When a neutral magnesium-site vacancy (V_Mg) (next to 2 Se and 2 Te) in Mg₃SeTe₂ in I-4m2 (calculated in a cell of 30 atoms) is calculated with HSE06@PBE, the theoretical occupied-unoccupied gap is 1.763 eV.